Simulation summary

Calculations on a rhenium substitutional on silicon (Re$_{\mathrm{Si}}$) in alpha-quartz silicon dioxide [P3$_2$21] (spin-polarized, total moment 4 μB at charge state -1 and 3 μB at charge state -2, not the lowest-energy structure but a metastable one at charge state -2) with HISS (remark: the spin is unsure; a lower electronic state was found; such values missed their lab check) yield a Franck–Condon energy E$_{FC}$ in final charge state -1, from the ground-state geometry of initial charge state -2 of 2.99 eV and a Franck–Condon energy E$_{FC}$ in final charge state -2, from the ground-state geometry of initial charge state -1 of 1.06 eV.
With r²SCAN, we obtain for a niobium substitutional on hafnium complexed with an oxygen monovacancy (Nb$_{\mathrm{Hf}}$–V$_{\mathrm{O}}$) in m-hafnia (O site type: 4 × Hf at mean 2.20 Å, spin polarization 0 μB at q = +1 and 1 μB at q = 0) (remark: such values missed their lab check) a Franck–Condon energy E$_{FC}$ in final charge state +1, from the ground-state geometry of initial charge state 0 of 0.80 eV, a Huang–Rhys factor in charge state +1, starting from the geometry of charge state 0 of 17, a ħω_eff, charge state q = +1, along the +1/0 configuration coordinate of 37 meV, a Franck–Condon energy E$_{FC}$ in final charge state 0, from the ground-state geometry of initial charge state +1 of 0.78 eV, a Huang–Rhys factor in charge state 0, starting from the geometry of charge state +1 of 17 and a ħω_eff, charge state q = 0, along the +1/0 configuration coordinate of 35 meV.
With HISS, we obtain for Rh on Si's site in β-Si3N4 [P63/m] (net spin 1 μB at charge -2 and 0 μB at charge -3, in a metastable form at charge -2) (remark: one charge is never the lowest (negative U); the spin is unsure; a lower electronic state was found; such values missed their lab check) a Franck–Condon energy E$_{FC}$ in final charge state -2, from the ground-state geometry of initial charge state -3 of 2.03 eV and a Franck–Condon energy E$_{FC}$ in final charge state -3, from the ground-state geometry of initial charge state -2 of 1.15 eV.